Formula; Space group; Case; Theory; Result
KLaAg2I6; R3; -; PBEsol+D3(BJ); conduction-band effective mass 0.42 m0
Al4NAs3; Amm2; -; HSE03; density of states within about 0.2 eV of the Fermi energy 0.063 states/eV per atom
TaCu3; I4/mmm; cell parameters taken from TaNi3; LDA (VWN); "density of states within about 0.2 eV of the Fermi energy 0.648 states/eV per atom; mean Fermi velocity ⟨vF⟩ 3.573 10⁵ m/s"
ordered In0.75Ga0.25P0.5As0.5; Amm2; [100]–[010] shear strain: +2.25%; hybrid DFT (HSE06); "calculated minimum direct band gap 0.752 eV; strain energy per atom 0.983 meV atom⁻¹; shearing stress (τ) 0.546 GPa"